Calculated properties

## MgCr2Te4 [I41/amd], Ti substituting for Cr, 1 in 8
PET-OMat-S (machine-learned potential) results
substitution energy: -0.86 eV

## Pb3Zr2TiO9 [Amm2], neutral Zr vacancy, 30-atom cell
HSE results
calculated widest DOS gap near the Fermi level E_F: 2.184 eV
calculated HOMO-LUMO energy gap ΔE_HL: 2.184 eV

## InZnBr3 [P1], Ag dopant on a Zn site (site 1 of 2), 1 in 6
HSE results
remark: doubtful: it includes the strain energy of another functional's geometry
substitution energy: 2.23 eV

## CaPd6In6 [C2/m], neutral Ca-on-In antisite (6-fold site), 26-atom cell
r²SCAN results
density of states N(E) averaged over approximately E_F ± 0.4 eV: 0.445 states/eV per atom

## UAsTe [P4/nmm], Bi dopant on a Te site, 1 in 8
PET-OMat-S (machine-learned potential) results
substitution energy: 1.49 eV

## NbTa7Mo [Imm2]
r²SCAN results
average distance between Ta and its 8 nearest neighbours: 2.854 Å

## Zr2Pt2AlBi [Fdd2], Au substituting for Pt, 1 in 8
r²SCAN results
substitution energy: 2.21 eV

## Cu3VS2Te2 [Cmm2]
HSEsol results
calculated widest DOS gap near the Fermi level E_F: 1.250 eV
calculated HOMO-LUMO energy gap ΔE_HL: 1.250 eV

## ordered BaAgAs0.5Sb0.5 [P-6m2], Ge dopant on an As site, 1 in 4
r²SCAN results
substitution energy: 1.44 eV

## AuGa2Se4 [P-42m], Si substituting for Ga, 1 in 8
r²SCAN+rVV10 results
substitution energy: 0.23 eV

## ordered MoSSe0.5Te0.5, two-dimensional structure
r²SCAN results
remark: doubtful
VBM depth below vacuum: 5.25 eV

## ordered In0.6Ga0.4P [Imm2]
TASK results
directional harmonic mean hole mass ⟨1/m_h*⟩⁻¹: 0.252 m_e

## NaAg3ZrSe4 [P-43m]
r²SCAN results
average volume per atom: 28.0 Å^3/atom

## RuNbO4 [P-421m]
SevenNet-0 (machine-learned potential) results
average volume per atom: 11.6 Å^3/atom

## U2Co2In [P4/mbm]
MACE-MPA-0 (machine-learned potential) results
average volume per atom: 18.2 Å^3/atom

## GaB4P4Sb [I-4]
r²SCAN results
average volume per atom: 14.3 Å^3/atom